DFT results

ZnIn2O4 (P4122, no. 91), (001) surface; DFT (r2SCAN); surface energy σ 1.32 J m⁻²
Hg8Cd3WTe8S4 (Cm); hybrid DFT (HSE06); calculated band gap 0.00 eV